DFT results

Q: What does LAK ΔSCF on r2SCAN geometries give for an O atom (bonded to 1 Al at 1.75 Å and 3 Ru at 2.07 to 2.23 Å; 1.5 Å outside the electrode's outer plane) in a stack of Ru(0001)/amorphous Al2O3/Ru(0001) stack (remark: atoms' shifts narrowly missed their lab check; one small model of the interface; the stack has a lower, rebuilt form; the shift's zero is unsure by a few tenths of an eV)?
A: The oxygen 1s binding energy minus its average over the amorphous Al2O3 region 3 to 5.5 Å away from the metal is -1.03 eV.